Computed values

Compound & Space group & System & Method & Remark & Surface formation energy [J/m2] \\
\hline
(10-10) Pd3Ti surface & P6_3/mmc & - & DFT-LDA & - & 2.14 \\
CaSnN2 & R-3m & (10-14) surface & r2SCAN meta-GGA & - & 0.91 \\
(0001) Nb3GaO6 surface & P6_3/mcm & - & r2SCAN meta-GGA & may be polar & 0.58 \\
(22-1) Fe16Rb4GeTe19 surface & C2 & - & r2SCAN meta-GGA & - & 0.37 \\
(13-1) Ga16In7SbN24 surface & Pm & - & r2SCAN meta-GGA & - & 1.47 \\
Y2MnIr5B2 & P4/mbm & (311) surface & r2SCAN meta-GGA & - & 1.99 \\
(11-20) GaCo3Sc2 surface & P-3m1 & - & r2SCAN meta-GGA & - & 1.78 \\
(20-1) Al4GeO8 surface & C2/m & - & r2SCAN meta-GGA & - & 1.10 \\